| Crystal | Symmetry | System | Method | Result |
|---|---|---|---|---|
| WAlO4 | C2/m | Be substituting for Al, 1 in 6 | HSE | theoretical widest gap in the density of states around EF 1.273 eV; theoretical energy separation between the highest filled and lowest empty states 0.000 eV |
| (100)-oriented ScZrSi surface | P4/nmm | 8.0 Å thick layer | GGA-PBEsol | D(E) averaged from about 0.2 eV below to about 0.2 eV above EF 1.001 states/eV per atom |